Formula	Space group	Method	ρ [g cm⁻³]	E<sub>hull</sub> (compound itself excluded from the hull) [meV/atom]	Crystal binding energy relative to isolated atoms [eV/atom]
tetragonal CdTl<sub>3</sub>F<sub>5</sub>	P4/nmm	r²SCAN+rVV10	8.07	25	3.50